One impact of a neutral 50 eV Ar atom on fluorinated m-HfO$_{2}$($\bar{1}$11) holding 18.3 F/nm², after 4.6/nm² exchanges of O for 2 F (along the normal, aimed 0.1 Å from the highest Hf atom, closest distance of the line 1.35 Å to F 1.2 Å above the top and 1.67 Å to F 1.0 Å above the top, with the slab at 0 K, depths taken from the host's highest atom, positive beneath, negative above) was studied in r²SCAN molecular dynamics (remark: one trajectory, not a mean), where its distance from the projectile to the nearest atom at 28.7 fs equals 1.83 Å, its distance from the projectile to the nearest atom at 36 fs equals 2.48 Å, its distance from the projectile to the nearest atom at 43.1 fs equals 2.96 Å and its distance from the projectile to the nearest atom at 50.1 fs equals 3.51 Å.